First-principles data

When amorphous Hf88Si12 oxynitride with 50% N is calculated with r2SCAN+rVV10 (remark: a learned potential made the glass), the vibrational specific heat (harmonic, T = 500 K) is 0.308 kJ/(kg K) and the vibrational specific heat (harmonic, T = 600 K) is 0.320 kJ/(kg K).